Simulation summary

When the (210) TiP2 surface in No. 62 (top layer Ti, then P) is calculated with r²SCAN, the tensile surface stress τ averaged over in-plane directions is 1.4 N/m.